DFT results

optB88-vdW on rev-vdW-DF2 geometries predicts that an ordered monolayer of the carboxylic acid C12H24O2 (R-COOH → RCOO* + ½ H2, R = undecyl) on Ni(111) (clean surface) (coverage 3.85 molecules nm⁻², 1 per surface cell) (remark: not checked against measurements; uncertain by about 0.2 μB) has an adsorption-induced change in the spin magnetic moment of the ferromagnetic slab of 0.1 μB per molecule.
rev-vdW-DF2 predicts that an ordered monolayer of the alcohol C18H38O (R-OH → RO* + ½ H2, R = octadecyl) on Co(0001) (clean surface) (coverage 4.76 molecules nm⁻², 1 per surface cell) (remark: not checked against measurements; uncertain by about 0.2 μB) has an adsorption-induced change in the spin magnetic moment of the ferromagnetic slab of 0.1 μB per molecule.